## In-Zn-O in the amorphous phase (In:Zn at. ratio 1:2), Zn atom (bonded to 4 O at 1.97 to 2.07 Å), quenched structure 4, no defects
HSE06 on r2SCAN geometries results
remark: such values missed their lab check; a learned potential made the glass
nuclear quadrupole coupling constant C_Q of ⁶⁷Zn: 25.7 MHz

## bulk BP (F-43m) in which Ge substitutes for 3.12% of the B (N_Ge = 1.3×10²¹ cm⁻³), periodic dopants in charge state q = 0, undoped lattice parameters from r2SCAN, w/o SOC
DFT-r2SCAN results
remark: the same calculation in HSE06 missed its lab check
calculated doping-induced band gap change between the host-like band edges: -0.090 eV

## Cu substituting for Ta at the (11-22) twin boundary in WC-type TaN, one solute atom per 0.84 nm²
DFT-r2SCAN results
remark: not checked against measurements; may not be fully relaxed; the host has moments that may be an artifact
effect of solute on work of separation, per solute atom, Rice-Wang (positive = cohesion-enhancing, negative = embrittling), without solute rearrangement to other surface sites: 0.21 eV
change in the Griffith work of interfacial separation due to the solute (solute left at the site where cleavage finds it): 0.04 J/m2
segregation energy at the free surface without solute redistribution after cleavage, zero at a substitutional site in bulk TaN (negative = segregates): -2.00 eV

## monoclinic hafnium dioxide, (Ta_Hf–N_i) defect complex, charge state -3, total spin 1/2, approximate point group C1
DD-PBE0 on HSE06 geometries results
total hafnium spin population: 0.10 electrons
total nitrogen spin population: 0.03 electrons
total oxygen spin population: 0.21 electrons
total tantalum spin population: 0.65 electrons